DFT results

Calculations on BaCu4VO(PO4)4 (P4212) with r2SCAN+U yield a formation energy per atom of -2.2 eV/atom.
Calculations on tetragonal Cs3Mg2Cl7 (I4/mmm) with r2SCAN+rVV10 yield a formation energy per atom of -2.3 eV/atom.
With r2SCAN+rVV10, we obtain for monoclinic silver(II) nitrate (C2/c) a formation energy per atom of -0.2 eV/atom.
Calculations on monoclinic Al(SO4)F (C2/c) with DFT (r2SCAN) yield a formation energy per atom of -2.4 eV/atom.
Calculations on monoclinic Li2AlO(BO3) (P21/c) with DFT (r2SCAN) yield a formation energy per atom of -2.8 eV/atom.
With DFT (r2SCAN), we obtain for hexagonal Sm3NiAlS7 (P63) a formation energy per atom of -1.9 eV/atom.
With DFT (r2SCAN), we obtain for monoclinic calcium peroxide (C2/c) a formation energy per atom of -2.2 eV/atom. When CaO2 (I4/mmm) is measured, the formation enthalpy is -661 kJ/mol (298 K).
With r2SCAN+rVV10, we obtain for tetragonal NaGaTe2 (I4/mcm) a formation energy per atom of -0.7 eV/atom.